DFT results

When monoclinic Ni6SnSr2 (space group #12) ([100] axis strained uniaxially by -1%) is calculated with r2SCAN+SOC, the density of states within about 0.2 eV of the Fermi level is 0.840 states/eV per atom.
We ran HSE on Zr6RuC (space group P-1) and found that its density of states within about 0.2 eV of the Fermi level is 0.431 states/eV per atom.
When tetragonal Pt5Sn2 (space group #123) (+2% [110] uniaxial strain, lateral dimensions fixed) is calculated with SG4, the density of states within about 0.2 eV of the Fermi level is 0.211 states/eV per atom, the energy relative to the unstrained cell is 6.480 meV/atom and the uniaxial stress, positive in tension is 5.772 GPa.
We ran mBEEF on tetragonal As3Pd4Sr2 (space group #119) (at p = 2 GPa) and found that its density of states within about 0.2 eV of the Fermi level is 0.357 states/eV per atom.
When trigonal C4SiTa2W (space group #156) ((0001) in-plane biaxial strain of +0.75%) is calculated with HSE, the density of states within about 0.2 eV of the Fermi level is 0.347 states/eV per atom.
We ran DFT-LDA on hexagonal Ge3Pd2 (space group #194) and found that its density of states within about 0.2 eV of the Fermi level is 0.355 states/eV per atom.
We ran HSE on orthorhombic CTaW2 (space group #65) and found that its density of states within about 0.2 eV of the Fermi level is 0.448 states/eV per atom and its mean Fermi velocity is 4.712 10⁵ m/s.
When dhcp Al (space group #194) ((0001) in-plane biaxial strain of +0.75%) is calculated with MS2, the density of states within about 0.2 eV of the Fermi level is 0.395 states/eV per atom, the mean Fermi velocity is 13.12 10⁵ m/s, the energy relative to the unstrained cell is 1.116 meV/atom and the mean in-plane stress, positive in tension is 1.262 GPa.
When tetragonal AgAuGa2Sm (space group #129) is calculated with PBEsol+SOC, the density of states within about 0.2 eV of the Fermi level is 2.309 states/eV per atom, the largest spin moment on one atom is 5.408 μB and the largest orbital moment on one atom, in size is 2.114 μB.
When Co2Ni2Cu3 (space group Imm2) (-1.5% uniaxial strain along [001]) is calculated with HSE, the density of states within about 0.2 eV of the Fermi level is 0.338 states/eV per atom, the spin polarisation near the Fermi level is -33.60 % and the largest spin moment on one atom is 2.204 μB.
When hexagonal Co2MoNi3 (space group #187) is calculated with r²SCAN, the density of states within about 0.2 eV of the Fermi level is 0.959 states/eV per atom, the spin polarisation near the Fermi level is -49.43 % and the largest spin moment on one atom is 2.070 μB.
When Mo3Ir4Co (space group Cmm2) is calculated with GGA-PBEsol, the density of states within about 0.2 eV of the Fermi level is 1.030 states/eV per atom, the shear modulus (Hill average) is 147.4 GPa, the Young's modulus (Hill average) is 383.7 GPa, the Poisson's ratio (Hill average) is 0.301, the longitudinal speed of sound in a polycrystal is 5.611 km/s and the transverse speed of sound in a polycrystal is 2.993 km/s.
When rhombohedral Se5SrY4 (space group #166) is calculated with r²SCAN, the density of states within about 0.2 eV of the Fermi level is 0.378 states/eV per atom.
When tetragonal Al4Cu3La2Mg (space group #115) ((100) in-plane biaxial strain of -2.4%) is calculated with HSE, the density of states within about 0.2 eV of the Fermi level is 0.472 states/eV per atom.
We ran GGA-PBEsol on trigonal Ag3IrPt6 (space group #156) (remark: doubtful) and found that its density of states within about 0.2 eV of the Fermi level is 1.038 states/eV per atom.
When cubic GeIr7 (space group #225) is calculated with vdW-DF-C09, the density of states within about 0.2 eV of the Fermi level is 0.785 states/eV per atom.
We ran GGA-PBEsol on tetragonal C2CrN3Ti4 (space group #107) (remark: not the ground state) and found that its density of states within about 0.2 eV of the Fermi level is 0.509 states/eV per atom, its spin polarisation near the Fermi level is 13.83 % and its largest spin moment on one atom is 0.884 μB.
We ran GGA-PBEsol on tetragonal FeTi5Zn4 (space group #123) and found that its density of states within about 0.2 eV of the Fermi level is 0.714 states/eV per atom, its spin polarisation near the Fermi level is 9.75 %, its largest spin moment on one atom is 0.462 μB, its magnetocrystalline anisotropy (positive for an easy axis) is -0.001 meV/atom, its magnetocrystalline anisotropy per volume (positive for an easy axis) is -0.011 MJ/m³ and its orbital moment of the most magnetic element is 0.008 μB.
When trigonal CoH6K2Mg (space group #164) (at p = 7.5 GPa) is calculated with AM05, the density of states within about 0.2 eV of the Fermi level is 0.283 states/eV per atom.
When TaTiSi3C5 (space group Cm) is calculated with DFT-LDA, the density of states within about 0.2 eV of the Fermi level is 0.189 states/eV per atom.
When trigonal MgMn3SSe3 (space group #156) (constrained to the MgZn3SSe3 lattice) is calculated with GGA-PBEsol, the density of states within about 0.2 eV of the Fermi level is 0.421 states/eV per atom, the spin polarisation near the Fermi level is -51.09 % and the largest spin moment on one atom is 4.234 μB.
When rhombohedral Bi2Se3 (space group #166) (at p = 2 GPa) is calculated with LAK, the density of states within about 0.2 eV of the Fermi level is 0.136 states/eV per atom.
When orthorhombic Mg2PtSn (space group #36) is calculated with DFT-LDA, the density of states within about 0.2 eV of the Fermi level is 0.339 states/eV per atom.
When moncheite (PtTe2) ((0001) in-plane biaxial strain of -2%) is calculated with HSE, the density of states within about 0.2 eV of the Fermi level is 0.281 states/eV per atom, the mean Fermi velocity is 5.169 10⁵ m/s, the energy relative to the unstrained cell is 9.755 meV/atom and the mean in-plane stress, positive in tension is -2.582 GPa.
When tetragonal NbO6Pb2Sn (space group #123) is calculated with r²SCAN (remark: doubtful), the density of states within about 0.2 eV of the Fermi level is 0.447 states/eV per atom.
When trigonal C2Hf2TiW3 (space group #156) ((0001) in-plane biaxial strain of +0.75%) is calculated with SCAN+rVV10, the density of states within about 0.2 eV of the Fermi level is 0.896 states/eV per atom.
We ran DFT-LDA on cubic Cl2Hg (space group #225) and found that its density of states within about 0.2 eV of the Fermi level is 0.224 states/eV per atom and its mean Fermi velocity is 1.976 10⁵ m/s.
When cubic FeMoS6Sr2 (space group #225) is calculated with GGA-PBEsol, the density of states within about 0.2 eV of the Fermi level is 0.730 states/eV per atom and the spin polarisation near the Fermi level is 1.20 %.
We ran BEEF-vdW on rhombohedral C2N2NbTi3 (space group #160) ([11-20] axis strained uniaxially by -4.5%) and found that its density of states within about 0.2 eV of the Fermi level is 0.375 states/eV per atom.
When tetragonal MnPt5Zn4 (space group #123) is calculated with r2SCAN+rVV10, the density of states within about 0.2 eV of the Fermi level is 0.225 states/eV per atom, the spin polarisation near the Fermi level is -2.68 %, the largest spin moment on one atom is 4.143 μB and the orbital moment of the most magnetic element is 0.033 μB.
When tetragonal AlPd2Pt2 (space group #139) is calculated with r²SCAN, the density of states within about 0.2 eV of the Fermi level is 0.903 states/eV per atom.
When tetragonal Al6MgSc (space group #123) is calculated with revTPSS, the density of states within about 0.2 eV of the Fermi level is 0.402 states/eV per atom.